Calculated properties

- NiRhPdGa (F-43m), +2% biaxial strain in the (001) plane: TM DOS within ~0.2 eV of EF 0.944 states/eV per atom, avg. Fermi velocity vF 1.919 10⁵ m/s, spin polarization around the Fermi energy -74.45 %, highest spin magnetic moment among all atomic sites 0.717 Bohr magnetons
- Ag2Cu4Pt (Imm2): optPBE-vdW DOS within ~0.2 eV of EF 0.327 states/eV per atom
- BaSrIrMg (R3m), (0001) plane strained biaxially by +2.4%: HSE06 DOS within ~0.2 eV of EF 0.661 states/eV per atom, avg. Fermi velocity vF 4.235 10⁵ m/s
- ordered Hf2In0.5Ga0.5 (Cmmm), +2.4% uniaxial deformation along [010]: LDA DOS within ~0.2 eV of EF 0.443 states/eV per atom
- BaNdV2O5 (P4/mmm), constrained to the BaNdMn2O5 lattice: MS-B86bl (remark: doubtful) DOS within ~0.2 eV of EF 0.894 states/eV per atom, spin polarization around the Fermi energy 82.86 %
- Zr2Mo2C3 (R-3m): LDA DOS within ~0.2 eV of EF 0.438 states/eV per atom
- CuGeAsSe (R3m): HSE06 DOS within ~0.2 eV of EF 0.031 states/eV per atom
- FeCl2F6 (R-3), at 1.5 GPa: PBEsol DOS within ~0.2 eV of EF 0.551 states/eV per atom, spin polarization around the Fermi energy 93.93 %, highest spin magnetic moment among all atomic sites 2.187 Bohr magnetons
- Y4AlS3 (I4/mmm), on the lattice of Y4InS3: PBEsol DOS within ~0.2 eV of EF 0.298 states/eV per atom, Voigt–Reuss–Hill shear modulus 46.94 GPa, E_Hill 115.8 GPa, elastic modulus C11 172.7 GPa, elastic modulus C12 21.30 GPa, elastic modulus C13 18.41 GPa
- Hf3InP (Cmcm): r²SCAN DOS within ~0.2 eV of EF 0.615 states/eV per atom
- VCoGe (P4/nmm): WC DOS within ~0.2 eV of EF 0.362 states/eV per atom, Voigt–Reuss–Hill shear modulus 54.14 GPa, E_Hill 146.5 GPa, elastic modulus C11 266.6 GPa, elastic modulus C12 134.2 GPa, elastic modulus C13 101.9 GPa
- Ca2HfBiO6 (P-1), constrained to the Ba2HfBiO6 lattice: r²SCAN DOS within ~0.2 eV of EF 0.330 states/eV per atom
- Mn6O (P-31m), -2.25% uniaxial deformation along [11-20]: PBEsol DOS within ~0.2 eV of EF 1.175 states/eV per atom, strain energy 4.591 meV atom⁻¹, uniaxial tensile stress (negative in compression) -6.451 GPa
- Mg2Pt2Ga3 (C2/m): r²SCAN DOS within ~0.2 eV of EF 0.243 states/eV per atom
- Cd2SnGeAs4 (I-42m): HSE06 DOS within ~0.2 eV of EF 0.016 states/eV per atom
- Fe6InSb (P4/mmm), +3.6% biaxial strain in the (001) plane: PBEsol DOS within ~0.2 eV of EF 0.899 states/eV per atom, spin polarization around the Fermi energy -42.19 %, highest spin magnetic moment among all atomic sites 2.458 Bohr magnetons, magnetocrystalline anisotropy energy (positive for an easy axis) -0.145 meV atom⁻¹, MAE density (easy axis if positive) -1.743 MJ/m³, orbital magnetic moment of the most magnetic element 0.062 Bohr magnetons
- VNbO4 (Cmmm): r²SCAN DOS within ~0.2 eV of EF 0.361 states/eV per atom, spin polarization around the Fermi energy 96.12 %, highest spin magnetic moment among all atomic sites 1.775 Bohr magnetons, ΔE relative to P-421m 47.34 meV atom⁻¹
- BaAs (P63/mmc): vdW-DF-C09 DOS within ~0.2 eV of EF 0.867 states/eV per atom, avg. Fermi velocity vF 2.811 10⁵ m/s, Voigt–Reuss–Hill shear modulus 18.27 GPa, E_Hill 47.61 GPa, elastic modulus C11 66.88 GPa, elastic modulus C12 42.73 GPa
- TaNbRuCo3 (R3m): LDA DOS within ~0.2 eV of EF 1.581 states/eV per atom, highest spin magnetic moment among all atomic sites 0.000 Bohr magnetons
- 2H-NbSe2 (P63/mmc): TPSS DOS within ~0.2 eV of EF 0.946 states/eV per atom
- RuCo3GeSi3 (R3), -2% biaxial strain in the (0001) plane: LDA DOS within ~0.2 eV of EF 0.693 states/eV per atom, spin polarization around the Fermi energy -10.37 %, highest spin magnetic moment among all atomic sites 0.149 Bohr magnetons, strain energy 11.30 meV atom⁻¹, mean in-plane stress σ∥ (positive = tensile) -8.047 GPa
- Ti7Mn2 (C2/m): r²SCAN DOS within ~0.2 eV of EF 0.906 states/eV per atom
- IrAg2CuAl4 (P3m1): PBEsol DOS within ~0.2 eV of EF 0.224 states/eV per atom
- RhAl5Ir3 (Imm2), constrained to the RhCo5Ir3 lattice: EV93 DOS within ~0.2 eV of EF 0.366 states/eV per atom
- LiZnGe (P63/mmc): optB88-vdW DOS within ~0.2 eV of EF 0.237 states/eV per atom
- Zn2Pd6B (Fm-3m), constrained to the Mg2Pd6B lattice: rVV10 DOS within ~0.2 eV of EF 0.504 states/eV per atom
- Ta3Pt3Cu4 (P3m1), on the lattice of Ta3Co3Cu4: PBEsol DOS within ~0.2 eV of EF 0.549 states/eV per atom
- Ba2ScS4 (I4/mmm): TM (remark: doubtful: the average over energy may be far from the value at the Fermi level itself, and can even change the other way) DOS within ~0.2 eV of EF 1.074 states/eV per atom
- Ta2Ga3 (P-1): r²SCAN-L DOS within ~0.2 eV of EF 0.402 states/eV per atom
- Ti3STe5 (P3m1), (0001) plane strained biaxially by +3%, remaining dimensions unchanged: rev-vdW-DF2 DOS within ~0.2 eV of EF 0.550 states/eV per atom, strain energy 14.32 meV atom⁻¹, mean in-plane stress σ∥ (positive = tensile) 2.937 GPa
- Si2CGe (Pmc2_1), (100) plane strained biaxially by -1.5%: HSE12s DOS within ~0.2 eV of EF 0.029 states/eV per atom
- Ti3Co2Cu (P4/mmm), shear strain of +0.75% between the [001] and [100] directions: HSEsol DOS within ~0.2 eV of EF 0.845 states/eV per atom, strain energy 0.137 meV atom⁻¹, shearing stress 0.396 GPa